Ge substituting for Si paired with an interstitial Cu atom in low quartz (SiO₂) (charge +1, atom: Ge with 4 O at 1.71 to 1.79 Å, part of the defect) was studied in r2SCAN ΔSCF (remark: such values missed their lab check), where its Ge 2p binding energy minus that of germanium substituting for silicon in charge state 0 equals 1.18 eV, its initial-state component of the Ge 2p XPS chemical shift, referenced to germanium substituting for silicon in the 0 charge state equals 1.27 eV and its final-state contribution to the Ge 2p core-level shift relative to Ge on the Si site in charge state 0 equals -0.09 eV.

An O atom (neighbours Ga at 1.81 Å (which has 4 O), In at 2.06 Å (5 O), In at 2.11 Å (6 O); 2.13 Å from the defect) at an O vacancy (charge +2; the missing O was bonded to 1 In, 1 Ga and 1 Zn; nearest metals Ga at 2.4 Å, In at 2.5 Å, Zn at 2.6 Å, Ga at 2.8 Å and Zn at 3.3 Å) in amorphous InGaZnO₄ with a low mass density of 5.24 g cm⁻³ (1 eV broadening, energy scale calibrated to ZnO's measured peak) was studied in r2SCAN with a full core hole (remark: not checked against measurements; a learned potential made the glass), where its O K-edge absorption intensity at the top of peak 1 of 3 (as a cross section) equals 1.03 Mb, its O K-edge XAS peak cross-section (peak 2 of 3) equals 0.96 Mb and its O K-edge absorption cross section at the 3rd of 3 peaks equals 0.54 Mb.

Within PBEsol ΔSCF on r2SCAN+rVV10 geometries, a C atom (in C3H8N; bonded to 3 H and N) of the adsorbed product of the step Hf(NEtMe)4 → Hf(NEtMe)3* + NEtMe* on bare m-ZrO₂(1̄11) surface (coverage 0.75 per nm²) (remark: not checked against measurements; the product may have lower forms) is found to have a C 1s core-level shift (CLS) vs. C bonded to 3 H and N in gas-phase TEMAH, averaged over 4 such atoms of -0.70 eV.

Within DFT (LDA), polar orthorhombic (Pca21) HfO2 with Ca on 6.25% of the cation sites and Nb on 12.5% of the cation sites (stress-free, one quasi-random Hf26Nb4Ca2O64 cell) (remark: linear only in small fields) is found to have a mean static dielectric constant at fixed strain of 23.9, a static dielectric constant along the long a axis at fixed strain of 20.8, a static relative permittivity ε_r along the b axis at constant strain of 27.8 and a static dielectric constant parallel to the polarization axis c at constant strain of 23.0.

a shorted capacitor of wurtzite Al0.75Y0.25N (0001) between Hf-ended HfN(111) electrodes (8 cation planes thick, ordered alloy with zigzag chains of the rarer cation, rock-salt HfN strained to fit the film, abrupt single-domain model) was studied in r2SCAN+rVV10 (remark: this method missed its lab check; includes any change in the interface's bonding), where its Φ_n(P away from electrode) − Φ_n(P toward electrode) equals -0.50 eV and its effective screening length of the electrodes equals -0.019 Å.

Within HSE06 ΔSCF on r2SCAN+rVV10 geometries, a surface Hf atom (bonded to 4 O, and to C and F of the adsorbate; 0.8 Å below the adsorbate-free surface's top heavy atom) beside intact adsorbed hexafluorobutadiene on bare m-HfO₂(001) surface (coverage 0.95 per nm²) (remark: its lab check passed, but had no case like this; the surface is metastable, as it has a lower form; its calibration, in a metal, may not carry over; at best metastable, as a reacted form is lower; a bond of the surface opens; less sure for a transition metal in a compound) is found to have a BE(Hf 4f7/2) relative to E_vac of the surface prior to adsorption (single-line experimental calibration) of 21.99 eV.

Within r2SCAN ΔSCF, the nearest metal to an H on metal at an O vacancy holding one H (charge +1) in amorphous Ga-Zn oxide (Ga:Zn = 1:1) (remark: not checked against measurements; a learned potential made the glass; without the cell's charged background, about 0.2 eV higher per unit of positive charge) is found to have a mean Ga 2p core-level binding-energy shift over 14 Ga sites (relative to the Ga mean in the defect-free film) of 0.24 eV, a Ga 2p CLS (min. of 14 Ga sites, site BE minus average Ga BE in the defect-free film) of -0.18 eV and a Ga 2p core-level shift (CLS) from the mean Ga 2p BE of the defect-free film, maximum across the 14 sites that are Ga of 0.56 eV.

An O atom (bonded to C) of intact adsorbed CO on pristine GaN (101̄0) facet (coverage 1.01 per nm²) was studied in HSE06 ΔSCF on r2SCAN+rVV10 geometries (remark: not checked against measurements), where its O 1s binding energy minus that of O bonded to C in gaseous CO equals -6.85 eV.

Within DFT-r2SCAN, Ga diffusion via vacancies in NbC (niobium carbide) [Fm3̄m] (on Nb's site, paired with a vacancy of Nb) is found to have a QTAIM charge of Ga in the ground-state configuration of 1.44 e, a local magnetic moment on Ga in the most stable configuration of 0 μ_B, a defect relaxation volume in the ground state of -4.0 Å³ and a minimum Ga-C distance in the ground state of 2.13 Å.

Within rev-vdW-DF2//r2SCAN+rVV10, the reaction N-H* + Ti(NMe2)4 → N-Ti(NMe2)3* + HNMe2 (first ligand exchange) on (101̄0)-oriented AlN functionalized with a single NH₂ at every surface Al site and a single H at every surface N site (0.93 nm² cell) (remark: not checked against measurements) is found to have a pre-reaction adsorption energy (negative = energetically favorable) of -0.76 eV and a reaction energy from separated reactants to separated products at the most favorable site found of -0.32 eV.

Within DFT-r2SCAN, H interstitial in 1:2:4 (Ga:Sn:Zn) amorphous Ga-Sn-Zn oxide (charge 0, with H bonded to Zn at 1.74 Å, and 2.41 Å from the nearest O) (remark: a learned potential made the glass) is found to have a Bader charge of the hydrogen atom of -0.12 e.

the reaction Cu(cyclo[CCHCHCHCH])(P(CH3)3)* → Cu(P(CH3)3)* + cyclo[CCHCHCHCH]* on Al/Cu-terminated η2-CuAl(001) (axes b < c < a) was studied in RPBE//rev-vdW-DF2 (remark: this method puts whole depositions too far uphill), where its Δ_rE for separately adsorbed species equals -0.35 eV.

The etch step (*Si)(*SiH)2SiBr + Br(g) → (*SiH)2SiBr2 + *Si• (Br• breaking the Si-Si back bond) on Si(110):H with one H per top Si (1.25 nm² cell) was studied in RPBE//r2SCAN+rVV10 (remark: r2SCAN+rVV10 missed its lab check on barriers; a barrierless path may exist; a lower path may exist; semilocal DFT tends to lower or remove radicals' barriers; the etchant has already bound at the start; the saddle may be that of another motion; without the halogen atom's spin-orbit coupling), where its transition-state energy relative to the separated reactants equals 0.03 eV.

a parallel bilayer of WSi2N4 in AbBcBbA AbBcBbA stacking (at -2% biaxial strain, sites lettered from the bottom, anions in capitals) was studied in HSE06-D3(BJ) on r2SCAN+rVV10 geometries (remark: not checked against measurements; sensitive to the layer spacing, which this method didn't relax), where its ΔE relative to AbBcBbA BcCaCcB stacking equals 84.22 meV per unit cell.

Within PBEsol ΔSCF on r2SCAN+rVV10 geometries, a Cl atom (bonded to Mo, and to Si and Co of the surface; one of 2 alike) of intact adsorbed MoCl5 on bare CoSi₂(111) slab whose topmost trilayer is Si–Co–Si (coverage 0.91 per nm²) (remark: its lab check passed, but had no case like this; at best metastable, as a reacted form is lower) is found to have a Cl 2p3/2 binding energy (referenced to the Fermi level, calibrated to one measured line) of 198.87 eV.

Within r2SCAN+rVV10, the band of the symmetric C-H stretch of CH2 bonded to C and Ru (2 modes per cell) at the reacting site after the step Ru(dmbd)(CO)3 → Ru(dmbd)(CO)2* + CO (dmbd = 2,3-dimethylbutadiene) on hydroxylated (0001) surface of α-Al₂O₃ at a bridging OH coverage of 15.3 nm⁻² (1.4 nm² cell) (remark: the product may have lower forms) is found to have an average bond length for the stretching mode of 1.089 Å and a longitudinal interatomic force constant (Cartesian IFC) of the bond of 31.2 eV/Å².